At the r²SCAN+rVV10 level, a neutral W monovacancy in WMn2Si (space group P4/mmm) (32-atom cell) (remark: doubtful: the moment doesn't fit the electron count, so bands are partly filled on this k-mesh) shows a computed electronic gap between occupied and empty levels of 0.000 eV.

At the r²SCAN level, Au at the Si position (site 3 of 3) in β′-Mg9Si5 (1 in 10) shows a substitution energy of -0.57 eV.

According to PBEsol+DMFT, a neutral S monovacancy (site 2 of 8) in WMo2VS8 (space group P3m1) (36-atom cell) has a maximum dynamically screened moment of a d shell in the paramagnetic state of 0.679 μ_B and a max. d-shell μ_inst of 1.876 μ_B.

According to HSE06, the (001) surface of Pt2Cu3 (space group P42/m) (7.6 Å film) has a workfunction of 5.15 eV.

At the HSE06 level, Se substituting for S in Ag3GeS4 (space group I-42m) (1 in 16) shows a density of states N(E) averaged over approximately E_F ± 0.4 eV of 0.496 states/eV per atom.

According to GGA-PBEsol, Ti4Au4Al3Tl (space group P-43m) (remark: doubtful) has a one-third of the trace of the high-frequency dielectric tensor of 26.29 and a directionally averaged long-wavelength refractive index of 5.127.

At the r²SCAN level, a neutral Ir monovacancy in WMoRuIr (space group Pmmm) (32-atom cell) shows an average outward displacement of the defect's nearest neighbors of -0.021 Å and a maximum displacement of a host atom from its unrelaxed position of 0.041 Å.

According to r²SCAN, SnSi3Ge2C2 (space group Pm) has an average distance from Si to the nearest atom of 2.123 Å and an average distance from Ge to the nearest atom of 2.131 Å.